Calculated properties

HSE06 hybrid DFT predicts that a substitutional bromine impurity at the sulfur site in Ag2ZnSnS4 in I-42m, No. 121 (on 1 of 16 sublattice sites) has a calculated largest eigenvalue gap in the neighborhood of the Fermi level of 0.499 eV and a calculated occupied-unoccupied gap of 0.000 eV.

DFT (PBEsol) predicts that the (001) surface plane of CdZrF6 in Fm-3m, No. 225 (t_film = 12.7 Å) has an electron affinity (EA) of 4.16 eV.